{"formula": "triclinic Be₂SnPbPAs₃", "sg": "#1", "xc": "PBEsol+D3(BJ)", "remark": "doubtful: it includes the strain energy of another functional's geometry", "E_mix (ref. Be₂Sn₂PAs₃ and Be₂Pb₂PAs₃, both C2) [meV per atom]": 0.808}